DFT results

formula & case & functional & remark & smallest-magnitude principal value of the ²⁹Si hyperfine tensor [MHz] & ²⁹Si A-tensor principal component of second-largest magnitude [MHz] & largest-magnitude principal value of the ²⁹Si hyperfine tensor [MHz] \\
\hline
3C-SiC & Pt$_{\mathrm{Si}}$, 3C polytype, charge +1, spin 1/2, about C1 symmetry, nucleus: Si with 4 C at 1.86 to 1.88 Å, 3.12 Å from the atom with the most spin & HSE06 & the isotropic part lacks core polarization & 12.2 & 12.8 & 13.7 \\